DFT results

| compound | symmetry | method | result |
|---|---|---|---|
| monoclinic PtNb4 | C2/m, monoclinic | r2SCAN meta-GGA | DOS at E_F with SOC 0.76 per eV per atom; SOC-corrected cohesive energy 6.37 eV/atom |
| triclinic C22H18CuN2O18Yb2 | P-1, triclinic | r2SCAN+rVV10 | conduction-band density-of-states effective mass 18 m_0; CB effective density of states at room temperature 1.9e+21 cm^-3; energy separation to the next conduction band of the same spin 0.00 eV; energy distance to the bottom of the conduction band of opposite spin 1.58 eV; m_h* 35 m_0; m*_DOS,h 7.1 m_0 |